compound & space group & system & method & remark & mean outward shift of the defect site's first shell of neighbours [Å] & largest shift of a host atom [Å] \\
\hline
Ag2Cu3NiSn2 & Pmm2 & neutral Ni-on-Cu antisite (next to 4 Ag, 4 Cu and 4 Sn), 32-atom cell & r2SCAN & - & -0.007 & 0.150 \\
monoclinic UOs$_2$Si$_2$ & C2/m, #12 & neutral missing Os atom, 30-atom host supercell & PBEsol & - & -0.271 & 0.272 \\
hexagonal Co$_4$NiCu & P-6, #174 & neutral missing Cu atom, 36-atom host supercell & r2SCAN & - & -0.040 & 0.052 \\
tetragonal Fe$_2$PtPdNi$_8$ & P4/mmm, #123 & neutral missing Ni atom (site 3 of 3), 48-atom host supercell & r2SCAN & - & -0.021 & 0.080 \\
CrOF3 & P41 & neutral F vacancy (site 2 of 3), 40-atom cell & HSE06 & - & -0.194 & 1.661 \\
CuIn & P63/mmc & neutral Cu-on-In antisite, 24-atom cell & r2SCAN & - & -0.028 & 0.112 \\
orthorhombic Ti$_5$VC$_3$ & Cmmm, #65 & neutral missing Ti atom (site 3 of 4), 36-atom host supercell & r2SCAN & - & 0.023 & 0.088 \\
cubic FePt$_6$Cu & Fm-3m, #225 & neutral missing Fe atom, 32-atom host supercell & r2SCAN & not the ground state & -0.016 & 0.016 \\
Mo2P3 & P-6m2 & neutral P vacancy (4-fold site), 35-atom cell & r2SCAN & - & -0.032 & 0.174 \\
rhombohedral Ca$_4$La & R-3m, #166 & neutral missing Ca atom (next to 12 Ca), 35-atom host supercell & r2SCAN & - & -0.015 & 0.164 \\
Au4AgCu2Sn5 & P3m1 & neutral Au vacancy (site 2 of 4), 36-atom cell & r2SCAN & - & -0.119 & 0.145 \\
rhombohedral Y$_2$CuSe & R-3m, #166 & neutral Cu on the Y site, 28-atom host supercell & r2SCAN & - & -0.390 & 0.844 \\